{"formula": "Fe2OCl4", "sg": "C2/m", "xc": "r²SCAN+U+rVV10", "maximum magnetic moment on an individual atom [Bohr magnetons]": 3.58, "net magnetization [T]": 0.00, "energy of the lowest non-ferromagnetic order relative to the ferromagnetic state [meV per magnetic atom]": -195}
{"formula": "NiGaSbS4", "sg": "R-3m", "xc": "r²SCAN+rVV10", "magnetic moment [Bohr magnetons per atom]": 0.00}
{"formula": "CuInSn2SiN4", "sg": "P21/c", "xc": "r²SCAN+rVV10", "E_form [eV per atom]": -0.26}
{"formula": "FeOsO4", "sg": "P-421m", "xc": "r²SCAN+U", "shear modulus G [GPa]": 96, "Young's modulus E [GPa]": 252}
{"formula": "MgBeO2", "sg": "I-42d", "xc": "r2SCAN", "volume per atom [Å³/atom]": 9.0}
{"formula": "ordered In0.5Ga2.5N2", "sg": "R-3m", "xc": "r2SCAN", "E_form [eV per atom]": -0.27}
{"formula": "Y2ScAlO6", "sg": "P21/c", "xc": "r2SCAN", "magnetic moment [Bohr magnetons per atom]": 0.00}
{"formula": "AlNbIrTe5", "sg": "P21/m", "xc": "r²SCAN+rVV10", "density [g/cc]": 7.14, "decomposition energy (negative if stable) [meV/atom]": 41, "energy of cohesion [eV per atom]": 4.30, "total DOS at the Fermi energy [per eV per atom]": 0.18}
{"formula": "BPN2", "sg": "Pmn21", "xc": "HSE06", "calculated smallest direct gap [eV]": 3.30}
{"formula": "NbSbO5", "sg": "P-1", "case": "nonmagnetic calculation", "xc": "r²SCAN+rVV10", "E_form [eV per atom]": -2.24}
{"formula": "Ba3Mn4Hg2As4", "sg": "I4/mmm", "xc": "r2SCAN", "E_form [eV per atom]": -0.86}
{"formula": "Lu2FeCoC2", "sg": "P-4m2", "xc": "r2SCAN", "magnetic moment [Bohr magnetons per atom]": 0.00}
{"formula": "PtSi2O6", "sg": "P21/c", "xc": "r2SCAN", "volume per atom [Å³/atom]": 13.9}
{"formula": "BeWO3", "sg": "P21/c", "xc": "r2SCAN", "magnetic moment [Bohr magnetons per atom]": 0.00}
{"formula": "Ni3Sn4 (10-1)", "sg": "C2/m", "case": "nonmagnetic calculation", "xc": "r2SCAN", "surface formation energy [J m⁻²]": 1.02}
{"formula": "Si3S7", "sg": "P1", "xc": "r²SCAN+rVV10", "calculated band gap [eV]": 2.87}
{"formula": "Ca3ScPS3", "sg": "P4/mmm", "xc": "r2SCAN", "magnetic moment [Bohr magnetons per atom]": 0.00}
{"formula": "ScIrSbTe5", "sg": "P21/m", "xc": "r2SCAN", "volume per atom [Å³/atom]": 29.5}
{"formula": "6H-SiC (21-30)", "sg": "P63mc", "xc": "r2SCAN", "surface formation energy [J m⁻²]": 3.30, "observed": "SiC (hexagonal, P63mc): mean surface energy 3 J/m²"}
{"formula": "ScAlP", "sg": "I4/mmm", "xc": "r²SCAN+rVV10", "calculated band gap [eV]": 0.00}
{"formula": "SrTiO2(TeO3)", "sg": "P-1", "xc": "r2SCAN", "E_form [eV per atom]": -2.54}
{"formula": "Ti5VCrBi", "sg": "Pmm2", "xc": "r2SCAN", "shear modulus G [GPa]": 40, "Young's modulus E [GPa]": 105}
{"formula": "AlCrO4F", "sg": "P63/mmc", "xc": "r²SCAN+rVV10", "E_form [eV per atom]": -2.50}
{"formula": "Hf5B2", "sg": "C2/m", "xc": "r2SCAN", "magnetic moment [Bohr magnetons per atom]": 0.00}
{"formula": "GeTaS4", "sg": "C2/m", "xc": "r²SCAN+rVV10", "density [g/cc]": 4.59, "decomposition energy (negative if stable) [meV/atom]": 79, "energy of cohesion [eV per atom]": 4.84}
{"formula": "V3Fe5Zn2", "sg": "P4/mmm", "xc": "r2SCAN", "E_form [eV per atom]": -0.08}
{"formula": "PtHf2S5", "sg": "Cmcm", "xc": "r²SCAN+rVV10", "volume per atom [Å³/atom]": 21.7}
{"formula": "AgGaNb2S5", "sg": "Pmn21", "xc": "r²SCAN+rVV10", "magnetic moment [Bohr magnetons per atom]": 0.00}
{"formula": "Zr8CoPd8Pb7Bi (10-14)", "sg": "R3m", "xc": "r2SCAN", "surface formation energy [J m⁻²]": 1.38}
{"formula": "NiCu2GeP4", "sg": "P21/c", "xc": "r²SCAN+rVV10", "magnetic moment [Bohr magnetons per atom]": 0.00}
{"formula": "Cu5InSe4", "sg": "P1", "xc": "r²SCAN+rVV10", "E_form [eV per atom]": -0.25}
{"formula": "Sr2ZrSe4", "sg": "P21/c", "xc": "r²SCAN+rVV10", "volume per atom [Å³/atom]": 27.4}